Formula	Case	Functional	Remark	Result
chd* → cyclo[CH2CHCHCHCHCH]* + H* on Mo(110) at a C6H6 precoverage of 1.7 nm⁻²	1.75 nm² cell, chd: 1,3-cyclohexadiene	harmonic transition-state theory on r2SCAN+rVV10//rev-vdW-DF2	the same calculation in rev-vdW-DF2 missed its lab check on clean surfaces' barriers; any barrier to entering the layer is left out; may be too fast, as any rise to the separated fragments isn't counted	log10 of the reactive sticking coefficient at 300 °C, neglecting site blocking by the layer 0.0
the reaction Ir(hfac)(CO)2* → Ir(CF3C(O)CC(CF3)O)(CO)2* + H* on Ir(111) precovered with 23.0 B per nm²	1.61 nm² cell, hfac: hexafluoroacetylacetonate	harmonic transition-state theory on RPBE//rev-vdW-DF2	the layer has a lower arrangement that the search missed; the surface itself rearranges; the layer rearranges into a higher form than its reference, and a lower one may exist; the search may have missed a lower arrangement of the layer; may be too fast, as any rise to the separated fragments isn't counted	log10 of the probability of reaction per surface impingement from the gas at 300 °C -16.0